Simulation summary

When N_Se–O_Se in 2H-WSe2 (2H polytype, at the measured lattice, charge -1, C3v symmetry, local vibrational mode: the 3rd highest of 5, shared by the defect's N and O) is calculated with RPBE, the harmonic wavenumber is 493 cm-1.
When the reaction AlH2Cl* → AlHCl* + H* on Al/Cu-terminated θ-CuAl2(101) is calculated with harmonic transition-state theory on rev-vdW-DF2 (remark: this method missed its lab check on barriers), the log10 of the forward rate constant in s⁻¹ (200 °C) is 11.5, the log10 of the forward rate constant in s⁻¹ (300 °C) is 11.8, the log10 of the forward rate constant in s⁻¹ (400 °C) is 12.0, the log10 of the backward rate constant in s⁻¹ (300 °C, per site at unit coverages) is 10.0 and the log10 of the reaction probability per collision from the gas (300 °C) is 0.0.
We ran r2SCAN-D4//ωB97X-D3(BJ) on the complex formed between ReF6 and SiCl3 prior to the gas-phase abstraction yielding ReF5 and SiCl3F (triplet) (remark: not checked against measurements; strong spin-orbit coupling is left out) and found that its enthalpy at 298 K relative to the separated reactants is -12.2 kJ/mol.
We ran HSE06 on r2SCAN geometries on BAs (F-43m) with Si on 3.12% of the As sites (1.1×10²¹ cm⁻³) (periodic array of neutral dopants, at the undoped r2SCAN lattice, no spin-orbit coupling) (remark: this method missed its lab check) and found that its optical effective mass of the holes is 0.355 m_e and its unscreened plasma energy is 2.11 eV.
We ran HSE06 on r2SCAN geometries on an In atom (bonded to 6 O; 3.73 Å from the defect) at interstitial H (charge -1; as H on metal; nearest metals Ga at 1.6 Å, Ga at 2.9 Å, In at 3.0 Å, Zn at 3.5 Å and Ga at 3.5 Å) in In-Ga-Zn oxide (amorphous, 3:2:1 metal atomic ratio) (remark: such values missed their lab check, which had only other elements; a learned potential made the glass; usually not the lowest form at this charge; the sign means little, as η is near 1) and found that its quadrupole coupling C_Q of ¹¹⁵In is 169 MHz.
We ran DFT-HSE06 on Mg_In in ordered In0.25Al0.75P (P-43m) (an ordered alloy) and found that its distance from the Mg atom to its nearest neighbour, P (charge -1) is 2.49 Å and its displacement of the Mg atom from the lattice site (charge -1) is 0.00 Å.
When N_O–Ti_Zr in monoclinic ZrO2 (P21/c) (charge +3, at a 3-fold site of O, C1 symmetry, atom: the defect's N, with 2 O, 1 Ti and 2 Zr as neighbours) is calculated with DFT-r2SCAN, the on-site force constant (stiffest axis, with all other atoms held) is 29.3 eV/Å², the on-site force constant (middle axis, with all other atoms held) is 23.1 eV/Å² and the on-site force constant (softest axis, with all other atoms held) is 15.1 eV/Å².
We ran DD-PBE0 on r2SCAN geometries on Co_i in a-SiCN:H ([H] = 21 at.%) (charge +1, mean over cells) (remark: not checked against measurements; the glass is a bond-switching model; the guest binds to a flaw of the glass in some cells; the glass settles at the lowest site, which raises the barrier; an electronic state is unsure; a lower path may be missing) and found that its barrier to migrate 10 Å from its lowest site is 2.63 eV.
When an O atom (bonded to 4 Zn at 1.92 to 2.00 Å) (the lower in coupling of 2 such) in amorphous gallium zinc oxide with an atomic Ga:Zn ratio of 1:5 (defect-free, quenched sample 7) is calculated with HSE06 on r2SCAN geometries (remark: such values missed their lab check; a learned potential made the glass; the sign means little, as η is near 1), the quadrupole coupling C_Q of ¹⁷O is -2.17 MHz.
We ran DFT-HSE06 on C_As–Ga_As in zinc-blende GaAs (in its lowest form at each charge) (remark: the spin is unsure) and found that its change in formation energy at a hydrostatic volume change of -1.5% (charge 0) is -125 meV, its change in formation energy at a hydrostatic volume change of +1.5% (charge 0) is 112 meV, its change in formation energy at -2% biaxial strain in the (001) plane in the most favourable orientation (charge 0) is -367 meV, its change in formation energy at +2% biaxial strain in the (001) plane in the most favourable orientation (charge 0) is 58 meV, its change in formation energy at -1% strain under uniaxial stress along [110] in the most favourable orientation (charge 0) is -93 meV and its change in formation energy at +1% strain under uniaxial stress along [110] in the most favourable orientation (charge 0) is 4 meV.
When Bi/Sc co-doped SrTiO3 perovskite (2 Bi replacing Sr and 2 Sc replacing Ti per 8 f.u.) (one quasi-random cell, stress-free, space group Cc, pseudocubic axes a ≤ b ≤ c) is calculated with PBEsol on r2SCAN+rVV10 geometries (remark: not checked against measurements), the mean Born effective charge of Ti along a is 6.53 e, the mean Born effective charge of Ti along b is 6.00 e, the mean Born effective charge of Ti along c is 6.00 e, the mean Born effective charge of Sc along a is 3.91 e, the mean Born effective charge of Sc along b is 4.60 e and the mean Born effective charge of Sc along c is 4.60 e.
When a Ga atom (bonded to 5 O; to 6 O without the defect; 3.96 Å from the defect) at an O vacancy (charge 0; the missing O was bonded to 2 Ga and 1 Zn; nearest metals Zn at 1.6 Å, Ga at 1.7 Å, Ga at 1.7 Å, Ga at 3.2 Å and Ga at 3.7 Å) in amorphous gallium zinc oxide with an atomic Ga:Zn ratio of 5:1 is calculated with DFT-r2SCAN (remark: not checked against measurements; a learned potential made the glass; with the core hole its sign may differ), the initial-state Ga 1s binding-energy shift (relative to its element's mean in the defect-free film) is -0.33 eV and the initial-state Ga 1s binding-energy shift (relative to the same atom without the defect) is -0.03 eV.
When Zr_La–H_i in hexagonal La2O3 (P-3m1) (charge 0, C1 but nearly Cs symmetry) is calculated with PBEsol at r2SCAN's lattice (remark: the structure may be metastable in r2SCAN), the mean distance from H to 2 La neighbours (for the defect's H, 70-site cell, one k-point) is 2.494 Å.
When the band of the antisymmetric deformation of CH3 bonded to Ir (mixed with the antisymmetric deformation of CH3 bonded to Pt; 2 modes per cell) at the reacting site after the step Pt(MeCp)Me3 → Pt(MeCp)Me2* + Me* on clean Ir(111) (1.0 nm² cell) is calculated with DFT-PBEsol (remark: such values missed their lab check in r2SCAN+rVV10; other bonds also changed, which the equation doesn't show; the product may have lower forms), the harmonic wavenumber (intensity-weighted mean) is 1350 cm-1.
We ran DFT-PBEsol on diffusion of the O self-interstitial along the (011) twin boundary in monoclinic HfO2 (charge -2) (remark: the same calculation in r2SCAN missed its lab check; no finite-size charge correction; the two grains differ in potential) and found that its migration barrier (along [100]) is 1.02 eV, its migration barrier (in the plane, perpendicular to [100]) is 1.02 eV and its migration barrier in the easiest direction minus the bulk's is 0.80 eV.
When Zn-doped GaAlAs2 (P-4m2, 6.25% of Ga sites substituted, 6.8×10²⁰ cm⁻³) (ordered alloy, periodic array of neutral dopants, at the undoped r2SCAN lattice, no spin-orbit coupling) is calculated with HSE06 on r2SCAN geometries (remark: not checked against measurements), the band velocity relative to the undoped band's (corrected for the array's band folding, at the Fermi surface) is 0.99, the spectral weight kept by the unfolded band (at the Fermi surface) is 96 %, the share of the band on Zn (at the Fermi surface) is 2.1 % and the share of the band on the replaced atom before doping (at the Fermi surface) is 0.9 %.
We ran DFT-HSE06 on a regular C-C bond with added H and OH near the interface of SiO2 on the polar faces of 4H-SiC (model 4) (1.1 Å into the 4H-SiC from interface 1, the Si face, (0001), of 4H-SiC against SiO2) (remark: one site in one model; the defect moves or rebonds away from this site; its depth differs with its charge; this method missed its lab check) and found that its isotropic C-13 hyperfine coupling of the atom with the most spin (charge state +1) is 156.4 MHz.
We ran harmonic transition-state theory on rev-vdW-DF2 on the reaction of adsorbed cyclo[CH(O)CHCHCH2CHCH] with adsorbed O to adsorbed cyclo[CH(O)CHCHCHCHCH] and OH on Rh(100) (remark: this method missed its lab check on barriers) and found that its log10 of the forward rate constant in s⁻¹ (200 °C, per site at unit coverages) is 3.3, its log10 of the forward rate constant in s⁻¹ (300 °C, per site at unit coverages) is 5.0 and its log10 of the forward rate constant in s⁻¹ (400 °C, per site at unit coverages) is 6.1.
When an N vacancy (charge -1; 0.6 Å into the GaN from the interface; nearest its centre are Ga at 1.8 Å, Ga at 1.8 Å and Ga at 1.9 Å) in a stack of SiO2 on GaN(1-100) is calculated with PBEsol on HSE06 geometries (remark: atoms' shifts narrowly missed their lab check; one small model of the interface), the initial-state O 1s binding-energy shift caused by the defect (one atom 3.0 Å from the defect's centre) is -0.51 eV, the initial-state N 1s binding-energy shift caused by the defect (one atom 3.0 Å from the defect's centre) is -0.35 eV, the initial-state N 1s binding-energy shift caused by the defect (mean over 2 atoms 3.1 Å from the defect's centre) is -0.45 eV, the initial-state Ga 2p binding-energy shift caused by the defect (one atom 3.1 Å from the defect's centre) is -0.55 eV, the initial-state N 1s binding-energy shift caused by the defect (one atom 3.2 Å from the defect's centre) is -0.70 eV and the initial-state N 1s binding-energy shift caused by the defect (one atom 3.3 Å from the defect's centre, the lower in value of 2 sorts there) is -0.71 eV.
When vacancy-mediated migration of Mn in NbN (P-6m2) (on N's site, paired with a vacancy of N, rich limits set by the pure elements or spontaneous vacancies, ignoring other compounds) is calculated with RPBE on r2SCAN geometries (remark: the same calculation in r2SCAN missed its lab check; an upper bound; a lower path may be missing; diffusion in real samples may be far faster), the activation energy of diffusion with equilibrium vacancies (Nb-rich) is 4.27 eV and the activation energy of diffusion with equilibrium vacancies (N-rich) is 6.18 eV.
We ran DFT-r2SCAN on an O atom (bonded to 3 Ga; 2.67 Å from the defect) at interstitial H (charge -1; as a hydroxyl; nearest metals Ga at 2.2 Å, Ga at 2.2 Å, Zn at 2.4 Å, Ga at 2.9 Å and Ga at 3.1 Å) in amorphous gallium zinc oxide with an atomic Ga:Zn ratio of 2:1 (remark: such values missed their lab check; a learned potential made the glass; metals trap two of the electrons) and found that its quadrupole coupling C_Q of ¹⁷O is 5.70 MHz and its field-gradient asymmetry η is 0.15.
We ran DFT-r2SCAN on a Ga atom (bonded to 4 O; 3.70 Å from the defect) at an O vacancy holding one H (charge -1; as H on metal; the missing O was bonded to 3 Ga; nearest metals Ga at 1.9 Å, Ga at 2.1 Å, Ga at 2.4 Å, Ga at 2.7 Å and Ga at 3.4 Å) in amorphous indium gallium oxide with an atomic In:Ga ratio of 1:2 (remark: not checked against measurements; a learned potential made the glass; it may ionize in a larger cell; metals trap two of the electrons, and in HSE06 such forms are almost never as stable as charge +1; without the cell's charged background, about 0.2 eV higher per unit of positive charge; with the core hole its sign may differ) and found that its initial-state Ga 1s binding-energy shift (relative to its element's mean in the defect-free film) is 0.12 eV and its initial-state Ga 1s binding-energy shift (relative to the same atom without the defect) is 0.38 eV.
When a neutral Ga atom on Si's site in Br-covered Si(001)-2×1 (2.36 nm² cell) is calculated with r2SCAN+rVV10, the mean length of the Ga atom's bonds to the host (in the top atomic layer) is 2.46 Å, the mean length of the Ga atom's bonds to the host (in the second atomic layer) is 2.41 Å, the mean length of the Ga atom's bonds to the host (in the third atomic layer (between the dimer rows)) is 2.41 Å, the mean length of the Ga atom's bonds to the host (in the third atomic layer (under a dimer row)) is 2.39 Å, the mean length of the Ga atom's bonds to the host (in the fourth atomic layer (between the dimer rows)) is 2.40 Å and the mean length of the Ga atom's bonds to the host (in the fourth atomic layer (under a dimer row)) is 2.37 Å.
When As_i in Bi3SbTe6 (R-3m) (an ordered alloy) is calculated with DFT-HSE06, the distance from the As atom to its nearest neighbour, Te (charge +3) is 2.86 Å, the distance from the As atom to its nearest neighbour, Te (charge +1) is 2.61 Å and the distance from the As atom to its nearest neighbour, Te (charge -1) is 2.53 Å.